DFT results

According to HSE06@PBE, MgZn<sub>5</sub>S<sub>6</sub> (R3) has a calculated minimum direct energy gap of 3.562 eV.

As measured, unstrained BeSe (zincblende, F-43m) has a smallest direct gap of 5.5 eV (direct gap at zone centre). According to HSE06@PBE, wurtzite BeSe (P63mc) (+1.5% biaxial strain in the (0001) plane) has a calculated minimum direct energy gap of 4.804 eV.

At the HSE06 level, a 2D form of GaSe shows a calculated minimum direct energy gap of 3.000 eV.

According to PBEsol, a 2D form of ordered Sn<sub>0.5</sub>Ge<sub>0.5</sub>HfO<sub>3</sub> has a calculated minimum direct energy gap of 3.458 eV.